{"formula": "In5LiNa2K2O10", "sg": "R-3m, No. 166", "xc": "r2SCAN", "shear modulus [GPa]": 56, "Young's modulus [GPa]": 142}
{"formula": "ScBO3", "sg": "P21/c", "xc": "r2SCAN", "shear modulus [GPa]": 103, "Young's modulus [GPa]": 259}
{"formula": "PbAg3Li3Br8", "sg": "R-3m, No. 166", "xc": "r2SCAN+rVV10", "shear modulus [GPa]": 12, "Young's modulus [GPa]": 33}
{"formula": "CaSi2", "sg": "I41/amd", "xc": "r2SCAN", "shear modulus [GPa]": 44, "Young's modulus [GPa]": 108}